First-principles data

Q: What does HSE give for an O vacancy with added H and F near the interface of amorphous Al2O3 on amorphous InGaZnO4 (0.7 Å into the amorphous InGaZnO4 from interface 2) (remark: one site in one model; this method missed its lab check)?
A: The isotropic part of the 17O hyperfine tensor at the atom with the largest spin, charge state +1 is -61.6 MHz.

Q: What does HSE06 on r²SCAN+rVV10 geometries give for polar orthorhombic (space group No. 29) ZrO2 co-substituted with La (12.5% of cation sites) and Ge (6.25% of cation sites) plus compensating O-site vacancies (3.12% of O sites) (stress-free, single Zr26La4Ge2O62 special quasirandom structure, collective polarization reversal through the Pbcm intermediate with oxygen crossing the cation planes) (remark: not checked against measurements; the polar phase is strongly distorted; a more distorted form of the stress-free polar phase is lower; includes an atom's hop to another site)?
A: The transition-state energy for polarization switching, relative to the initial polar state is 210.9 meV per formula unit.

Q: What does HSE06 on r²SCAN geometries give for an O atom (bonded to 4 Zn; 3.48 Å from the defect) at interstitial H (charge +1; as a hydroxyl; nearest metals Ga at 2.5 Å, Zn at 2.6 Å, Zn at 2.6 Å, Ga at 2.7 Å and In at 2.7 Å) in amorphous InGaZnO_x (In/Ga/Zn molar ratio 1/1/2) (remark: such values missed their lab check; a learned potential made the glass)?
A: The ¹⁷O quadrupole coupling constant (C_Q) is -2.77 MHz.

Task: estimate the LC-ωPBE-D3(BJ)/SMD//B3LYP-D4 with no outer waters result for the aqueous equilibrium [In(H2O)6]³⁺ + C4H4O6²⁻ ⇌ [In(C4H4O6)(H2O)4]⁺ + 2 H2O (ligand, in any protonation state: L-tartrate) (remark: the same calculation in ωB97M-V/SMD missed its lab check; the method's mean absolute error on like measurements is 8.8 log units).
Answer: log10 of the complex formation constant at 25 °C 15.3

Task: estimate the r²SCAN-D4//ωB97X-D3(BJ) result for CuI + H2 → CuH2I (gas phase, oxidative addition) (remark: the same calculation in ωB97M-V missed its lab check on transition metals' reaction enthalpies; a species has a lower, rearranged form; the path may end in a higher isomer of the product; a species is a high-lying triplet, not what would really form).
Answer: heat of reaction ΔH at 298 K 182.5 kJ/mol

Q: What does r²SCAN+rVV10 give for rutile TiO2 with 2 Al for Ti and 1 O vacancy in 8 formula units (lowest arrangement found, (110) film clamped to the lattice of SnO2, space group P1) (remark: not checked against measurements)?
A: The CN_eff(Ti) is 4.4, the maximum displacement d_max of Ti from its ideal site is 0.45 Å and the maximum displacement d_max of O from its ideal site is 0.36 Å.

Q: What does optB88-vdW on rev-vdW-DF2 geometries give for an ordered monolayer of the phosphonic acid C12H27O3P (R-PO(OH)2 → RPO3* + H2, R = dodecyl) on clean cobalt (0001) surface (remark: this kind of calculation missed its lab check)?
A: The most stable coverage by energy per molecule (among 3.17, 3.81 and 4.76) is 4.76 molecules/nm².

Task: estimate the PBEsol ΔSCF on r²SCAN+rVV10 geometries result for a Hf atom (in C8H21HfN2O; bonded to 2 N and O, and to 2 O of the surface) of the adsorbed product of the step O-Hf(NEt2)3* + H2O → O-Hf(NEt2)2(OH)* + HNEt2 (earlier: Hf(NEt2)4 binds at O-H and loses NEt2 as HNEt2) on hydroxylated monoclinic HfO2(-111) surface (2.3 terminal OH/nm², 2.3 bridging OH/nm²) (0.76 nm⁻² coverage) (remark: not checked against measurements; the product may have lower forms; less sure for a transition metal in a compound).
Answer: core-level Hf 4f7/2 binding-energy shift (relative to Hf bonded to 4 N in gaseous Hf(NEt2)4) 0.79 eV

Q: What does ωB97M-V without VV10//ωB97X-D3(BJ) give for gaseous ZrCl3(OEt) (name: trichloro(ethoxo)zirconium) (remark: not checked against measurements)?
A: The mean static electronic polarizability volume α′ is 16.8 Å^3.

Task: estimate the optB88-vdW//rev-vdW-DF2 result for the reaction 17 NiSi(s) + Ni(CH2CHCH2)Cp(g) → 9 Ni2Si(s) + 8 SiC(s) + 5 H2(g) (remark: this method missed its lab check, putting depositions too far uphill).
Answer: electronic energy of reaction -4.34 eV, reaction free energy at 200 °C with each gas at 1 bar -7.09 eV, reaction free energy at 300 °C with each gas at 1 bar -7.47 eV and reaction free energy at 400 °C with each gas at 1 bar -7.83 eV

Q: What does r²SCAN+rVV10 give for the band of the Si-H stretch of SiH bonded to two Cl and Si (one mode per cell) at the reacting site after the step SiHCl3(g) → SiHCl2* + Cl* (at two bonded surface atoms (bare Si and bare Si)) on Si(110) with adsorbed H covering the rest of the surface (1.3 nm² surface cell) (remark: not checked against measurements; this method's intensities are noisy on Si and Ge, and weak ones by twofold or more; the product may have lower forms)?
A: The IIR per cell (E ⊥ surface) is 0.1 km/mol.

Task: estimate the r²SCAN result for V_Au–V_Al complex in purple gold (Fm-3m, No. 225) (remark: not checked against measurements; a lower path may exist).
Answer: activation volume for migration -7.0 Å^3, attempt frequency from Vineyard theory 210 THz and absolute value of the saddle-point imaginary phonon frequency 1.0 THz

Q: What does r²SCAN on r²SCAN+rVV10 geometries give for a C atom (bonded to 3 H and O) of intact adsorbed MeOH on bare Al(111) surface (0.91 nm⁻² coverage)?
A: The initial-state Bader charge of C (no core hole) is 0.42 e, the Bader charge of C with the core hole (hole charge included) is -0.71 e and the core-hole-induced increase in the adsorbate's Bader electron count (overestimates CT) is 0.55.

Task: estimate the r²SCAN result for Ag incorporated on the Al sublattice (Ag_{Al}) in scandium trialuminide (Pm-3m, No. 221) (remark: not checked against measurements).
Answer: E_f − E_f,min for Ag sites, Al-rich limit bounded by zero native defect formation energy 0.00 eV, E_f − E_f,min for Ag sites, Sc-rich limit bounded by zero native defect formation energy 0.00 eV and ΔEf relative to the most stable Ag site (midpoint chemical potentials) 0.00 eV

Q: What does r²SCAN give for F on O's site in amorphous In-Ga-Zn oxide (In:Ga:Zn = 2:1:2) (charge +1, as a fluoride ion, with F bonded to Ga at 1.85 Å, In at 2.45 Å, In at 2.49 Å, In at 2.52 Å) (remark: a learned potential made the glass)?
A: The wavenumber of the highest harmonic normal mode of the defect in a frozen host is 483 cm⁻¹ and the Bader charge on that F atom is -0.80 e.

Task: estimate the vdW-DF2 result for AlMe3 adsorbed on bare Cu(100) (coverage 0.99 per nm², intact) (remark: the same calculation in r2SCAN+rVV10 missed its lab check; counts from the monomer, though the vapour can be largely dimers).
Answer: adsorption energy E_ads (negative = exothermic) -0.46 eV

Q: What does r²SCAN+rVV10//rev-vdW-DF2 give for the reaction Ti(CH3CH(CH3)O)* + H* → Ti* + CH3CH(CH3)OH* on Al-terminated Al3Ti(110) (remark: this method puts whole depositions too far uphill)?
A: The ΔEr (each adsorbed species calculated separately) is 1.58 eV.

Task: estimate the r²SCAN result for an In atom (neighbours O at 2.02, 2.08, 2.10, 2.27 and 2.35 Å; nearest metal In at 3.28 Å; 6.81 Å from the defect) at an O vacancy holding one H (charge 0; as H on metal; the missing O was bonded to 2 In and 1 Zn; nearest metals In at 1.8 Å, In at 2.0 Å, In at 2.6 Å, Ga at 3.2 Å and Ga at 3.3 Å) in a-InGaZnO4 obtained at a quenching rate of 270 K ps⁻¹ (remark: a learned potential made the glass; this form is never the stable one in HSE06).
Answer: Ns↑ − Ns↓ in the atom's PAW sphere 0.002 electrons, p-orbital spin population in the atom's PAW sphere 0.001 electrons and d contribution to the atomic spin moment inside the PAW sphere 0.000 electrons

Task: estimate the transition-state theory on optB88-vdW//r²SCAN+rVV10 result for the reaction BuCCH → C6H9* + H* (by C-H scission; BuCCH = 1-hexyne) on pristine Mo(110) (10 Pa gas pressure, 1.12 nm² cell) (remark: r2SCAN+rVV10 missed its lab check on sticking probabilities).
Answer: Arrhenius parameter Ea for the rate constant from the adsorbed state at 250 °C 1.00 eV, log k (base 10, k in s⁻¹) for the surface reaction from the adsorbed state at 250 °C 3.8, common logarithm of the rate coefficient for the reverse process (per second) at 250 °C 2.7 and log10 of the reactive sticking coefficient at 250 °C 0.0

Task: estimate the rev-vdW-DF2 result for Pt in place of one Si atom 0.6 Å below the Co/Si-terminated CoSi(100) surface (remark: this method missed its lab check on pure metals).
Answer: segregation energy E_seg with respect to the same type of site at a depth of 4.4 Å (negative if this site is favoured) -0.60 eV

Q: What does GGA-PBEsol give for Au2TiAl (Fm-3m, No. 225) (remark: the lattice has imaginary phonons at 295 K in one or more functionals)?
A: The unit-cell parameter a is 6.377 Å.

Task: estimate the ωB97M-V//r²SCAN+rVV10 result for the reaction Hf(hfac)4* → Hf vacancy + Hf(hfac)4(g) at a top Hf atom (originally bonded to 6 F) on HfF4 (100) (1.52 nm² supercell) (remark: not checked against measurements; a state may be metastable; crowded by its periodic images).
Answer: etch product desorption energy 1.61 eV

Task: estimate the HSE06 on r²SCAN geometries result for an O atom (bonded to 3 In; 3.50 Å from the defect) at an O vacancy holding one H (charge +1; as H on metal; the missing O was bonded to 1 In, 1 Ga and 2 Zn; nearest metals Zn at 1.8 Å, Zn at 2.1 Å, In at 2.5 Å, Ga at 2.9 Å and Zn at 3.4 Å) in amorphous InGaZnO_x (In/Ga/Zn molar ratio 4/2/3) (remark: such values missed their lab check; a learned potential made the glass).
Answer: ¹⁷O quadrupole coupling constant (C_Q) 6.05 MHz

Task: estimate the PBE0-D3(BJ) result for gaseous Ca(C5Me5)2.
Answer: min. d(Ca-C) (central atom–ligand) 2.589 Å, longest Ca–C distance from central atom to ligand 2.592 Å, intrinsic atomic orbital (IAO) charge of the central Ca atom 1.91 e and Bader partial charge on the Ca centre 1.47 e

Task: estimate the r²SCAN+rVV10 result for Mo(CO)6 adsorbed on a full inhibitor layer of hexanethiol (bound by HexSH → C6H13S* + ½ H2; 6.1 per nm²) on pristine W(110) (surface cell area 1.48 nm²).
Answer: shortest oxygen–hydrogen distance, from the molecule to an inhibitor 2.71 Å, Mo height of the precursor above the pristine layer's top heavy atom 4.2 Å and sum of the Bader net atomic charges over the adsorbed molecule -0.10 e

Task: estimate the r²SCAN-D4//rev-vdW-DF2 result for solid GeH4 (molecular crystal, space group P212121, 4 formula units per primitive cell) (remark: the same calculation in rev-vdW-DF2 missed its lab check on differences between like compounds; melting and decomposition are ignored).
Answer: log10 of the vapor pressure in Pa at -175 °C 3.2, log10 of the vapor pressure in Pa at -125 °C 5.9, log10 of the vapor pressure in Pa at 25 °C 8.4 and T_sub at a vapor pressure of 1 Torr 87 K

Task: estimate the r²SCAN result for CaPdPb (Pnma, No. 62) (r²SCAN meta-GGA geometry, axes labelled c, a, b from longest to shortest).
Answer: specific Sharvin conductance, (111) plane 0.375 ×10¹⁵ S/m²

Q: What does r²SCAN+rVV10 give for adsorbed SiF2 on the NH-terminated TiN(111) surface, with NH groups occupying all of the next N positions (molecularly adsorbed at 1.08 per nm²) (remark: an idealized termination)?
A: The Q_Bader(adsorbate), net is 1.52 e and the work function change upon adsorption is 0.65 eV.

Q: What does HSE give for a C vacancy near the interface of SiO2 on the (0001) and (000-1) faces of 4H-SiC (within the 4H-SiC layer, 6.4 Å from its Si-polar (0001) face adjoining SiO2 at interface 1, site bonded to 4 Si) (remark: one site in one model)?
A: The total spin magnetisation in charge state -1 is 1 Bohr magnetons, the minimum Si–Si distance across the vacancy (q = -1) is 2.54 Å and the highest Hirshfeld atomic spin density, on Si, q = -1 is 0.21 Bohr magnetons.

Task: estimate the r²SCAN+rVV10 result for ZrCl4 adsorbed on dehydrated a-SiO2 with strained, exposed Si sites and a free OH density of 1.4 nm⁻² (molecularly adsorbed at 0.69 per nm²) (remark: this method missed its lab check; one small patch, and a learned potential made the glass; the surface is metastable, as it has a lower form; at best metastable, as a reacted form is lower in r2SCAN+rVV10).
Answer: adsorption energy E_ads (negative = exothermic) -1.08 eV

Q: What does r²SCAN on PBEsol geometries give for randomly distributed O interstitials in dipalladium silicide (P-62m, No. 189) (5.8 defects per 100 lattice sites) (remark: many defects may have changed form on relaxing; a cell changed shape, which a film might not allow)?
A: The approximate relative contribution of silicon to the PDOS at EF is 12 %, the approximate relative contribution of palladium to the PDOS at EF is 83 % and the approximate relative contribution of oxygen to the PDOS at EF is 5 %.

Q: What does r²SCAN + Landauer transport give for the junction of two C54 TiSi2(001) slabs with an interlayer of 6.8 chlorine atoms per nm² (layers listed bottom to top, close-packed rows aligned, a < b < c setting) (remark: this method missed its lab check on sharp joins of pure metals; an idealized interface; a lower structure may exist)?
A: The Sharvin-corrected specific resistance is 12.7 fΩ m², the average electron reflection coefficient is 87.2 % and the Landauer conductance per unit area is 0.06885 ×10¹⁵ S/m².